{"compound": "Cu8Al7RhO16", "space_group": "R-3m", "method": "B3LYP", "magnetic moment per atom [μB/atom]": 0.00}
{"compound": "Fe1 N2 Zr4", "space_group": "Cmcm, #63", "method": "DFT (r2SCAN)", "magnetic moment per atom [μB/atom]": 0.00}
{"compound": "Au2GeSe2S", "space_group": "Cmc21", "method": "HSE06+D3", "magnetic moment per atom [μB/atom]": 0.00}
{"compound": "Ba3 O14 P2 Te1 Zn3", "space_group": "P321, #150", "method": "DFT (r2SCAN)", "magnetic moment per atom [μB/atom]": 0.00}
{"compound": "Ba3 Bi2 O9 Ru1", "space_group": "P-1, #2", "method": "r2SCAN+rVV10", "magnetic moment per atom [μB/atom]": 0.00}
{"compound": "B4 Fe2 Mo1", "space_group": "Immm, #71", "method": "DFT (r2SCAN)", "magnetic moment per atom [μB/atom]": 0.00}
{"compound": "Sr24Ca7NiO32", "space_group": "R3m", "method": "PBE0", "remark": "the magnetic order is undecided", "magnetic moment per atom [μB/atom]": 0.03}
{"compound": "Cl2 F2 Na2 Zn1", "space_group": "I4/mmm, #139", "method": "r2SCAN+rVV10", "magnetic moment per atom [μB/atom]": 0.00}